DFT results

Formula & Symmetry & Case & Method & Remark & Result \\
\hline
gas-phase abstraction NbH3Cp2 + H → NbH2Cp2 + H2 & - & - & ωB97X-D3(BJ) & - & Nb–H interatomic distance for the bond that reacts in the first reactant 1.74 angstrom; Mayer bond order in reactant 1 of the Nb–H bond involved in the reaction 0.85; Hirshfeld charge of Nb in the first reactant 0.41 e \\
substitutional S at the Ir site of the Σ5 (310)[001] symmetric tilt grain boundary in CsCl-type IrAl & - & substituting for Ir 0.9 Å from the boundary plane, one solute atom per 0.85 nm² & DFT-r2SCAN & not checked against measurements & impurity segregation energy with respect to a substitutional lattice site in bulk IrAl (negative if bound) -1.82 eV \\
Hf0.5Zr0.5O2:Ti (Pca2₁, Ti on 6.25% of cation sites) & - & (001) film at +2% biaxial strain, one quasi-random Hf15Zr15Ti2O64 cell, uniform polarization reversal with oxygen crossing the cation planes, through Pbcm & r2SCAN+rVV10 & this method missed its lab check; real films switch at far lower fields & intrinsic switching field from the maximum slope of the energy path, forward 14.6 MV/cm; intrinsic coercive field from the maximum slope of the switching path, backward 14.7 MV/cm \\
amorphous InGaZnO_x (In/Ga/Zn molar ratio 5/1/6) & - & Zn atom (bonded to 4 O; 3.24 Å from the defect) at an O vacancy (charge +2; the missing O was bonded to 2 In and 2 Zn; nearest metals Zn at 2.3 Å, In at 2.4 Å, Zn at 2.5 Å, In at 2.6 Å and Zn at 3.0 Å) & LAK on r2SCAN geometries & such values missed their lab check; a learned potential made the glass & ⁶⁷Zn quadrupole coupling constant (C_Q) 23.6 MHz \\
monoclinic ZrO2 & P2_1/c & point defect V_{O}, charge -1, spin 1/2, on the O site with 4 Zr at a mean 2.21 Å, about C1 symmetry, nucleus: Zr with 6 O at 2.10 to 2.29 Å, with the most spin & DFT-HSE06 & - & spin density integrated over the atom's Voronoi cell 0.295 electrons; atomic s spin population ρs (PAW sphere) 0.018 electrons; p contribution to the site's PAW-sphere spin magnetisation 0.001 electrons; Nd↑ − Nd↓ in the atom's PAW sphere 0.182 electrons; atomic f spin population ρf (PAW sphere) 0.001 electrons \\
the reaction BH3* → BH2* + H* on Mo(110) precovered with 7.1 F per nm² & - & 1.12 nm² cell & optB88-vdW//rev-vdW-DF2 & the same calculation in rev-vdW-DF2 missed its lab check on clean surfaces' barriers; the layer rearranges into a higher form than its reference, and a lower one may exist; any barrier to entering the layer is left out & transition-state energy referenced to the vapour-phase reactant -1.79 eV \\
tetragonal (P42/nmc) HfO2 with La on 6.25% of the cation sites, Sc on 6.25% of the cation sites and compensating vacancies on 3.12% of the O sites & - & stress-free, one quasi-random Hf28La2Sc2O62 cell & HSE06 on r2SCAN+rVV10 geometries & the same calculation in r2SCAN+rVV10 missed its lab check; the tetragonal cell is distorted, and is tetragonal only on average & energy difference from the polar Pca2_1 phase, E − E(Pca2_1) -12.1 meV per formula unit \\
F⁻ formation from gas-phase ZnHF⁻ by neutral loss of ZnH & - & - & ωB97M-V//ωB97X-D3(BJ) & not checked against measurements & E_diss at 0 K 2.18 eV \\